Simulation summary

At the PBEsol on r2SCAN geometries level, Mo substituted at the Ru position in non-crystalline Ru37Ta37N26 (avg. over sites) (remark: not checked against measurements; a learned potential made the glass; only 2 sites gave a value; sites were chosen for an easy hop of the host's atom) shows a vacancy binding energy, Eb, with a neighbouring Ru vacancy (positive if attractive) of 0.10 eV, an activation barrier for a jump into an adjacent vacant Ru site of 0.87 eV and a vacancy-hop activation energy relative to Ru self-diffusion (migration barrier difference minus binding energy) of -0.62 eV.

According to PBEsol on r2SCAN geometries, Al substituted at the Ru position in non-crystalline Ru50Ta50 (avg. over sites) (remark: not checked against measurements; a learned potential made the glass; only 1 site gave a value; sites were chosen for an easy hop of the host's atom) has a vacancy binding energy, Eb, with a neighbouring Ru vacancy (positive if attractive) of -0.04 eV and an activation barrier for a jump into an adjacent vacant Ru site of 0.81 eV.

At the r2SCAN level, Pd substituted at the Ru position in non-crystalline Ru50Ta50 (avg. over sites) (remark: not checked against measurements; a learned potential made the glass; only 2 sites gave a value; sites were chosen for an easy hop of the host's atom) shows a vacancy binding energy, Eb, with a neighbouring Ru vacancy (positive if attractive) of 0.12 eV and an activation barrier for a jump into an adjacent vacant Ru site of 0.56 eV.

At the r2SCAN level, Mo on Ru's site in amorphous Ru50Zr50 (mean over sites) (remark: not checked against measurements; a learned potential made the glass; some hops differ from the host atom's; sites were chosen for an easy hop of the host's atom) shows a vacancy binding energy, Eb, with a neighbouring Ru vacancy (positive if attractive) of -0.16 eV.

According to PBEsol on r2SCAN geometries, Rh substituted at the Ru position in non-crystalline Ru70Ta30 (avg. over sites) (remark: not checked against measurements; a learned potential made the glass; sites were chosen for an easy hop of the host's atom) has a vacancy binding energy, Eb, with a neighbouring Ru vacancy (positive if attractive) of 0.06 eV and an activation barrier for a jump into an adjacent vacant Ru site of 0.31 eV.

At the RPBE on r2SCAN geometries level, Rh substituted at the Ru position in non-crystalline Ru72B28 (avg. over sites) (remark: not checked against measurements; a learned potential made the glass; sites were chosen for an easy hop of the host's atom) shows a vacancy binding energy, Eb, with a neighbouring Ru vacancy (positive if attractive) of 0.10 eV and an activation barrier for a jump into an adjacent vacant Ru site of 0.52 eV.

At the RPBE on r2SCAN geometries level, Re substituted at the Ru position in non-crystalline Ru50Ta50 (avg. over sites) (remark: not checked against measurements; a learned potential made the glass; only 2 sites gave a value; sites were chosen for an easy hop of the host's atom) shows a vacancy binding energy, Eb, with a neighbouring Ru vacancy (positive if attractive) of -0.20 eV and an activation barrier for a jump into an adjacent vacant Ru site of 0.62 eV.

According to PBEsol on r2SCAN geometries, Ta substituted at the Ru position in non-crystalline Ru50Ta50 (avg. over sites) (remark: not checked against measurements; a learned potential made the glass; only 2 sites gave a value; sites were chosen for an easy hop of the host's atom) has a vacancy binding energy, Eb, with a neighbouring Ru vacancy (positive if attractive) of 0.04 eV and an activation barrier for a jump into an adjacent vacant Ru site of 0.38 eV.

According to PBEsol on r2SCAN geometries, Al substituted at the Ru position in non-crystalline Ru50Ti50 (avg. over sites) (remark: not checked against measurements; a learned potential made the glass; sites were chosen for an easy hop of the host's atom) has a vacancy binding energy, Eb, with a neighbouring Ru vacancy (positive if attractive) of -0.18 eV and an activation barrier for a jump into an adjacent vacant Ru site of 0.35 eV.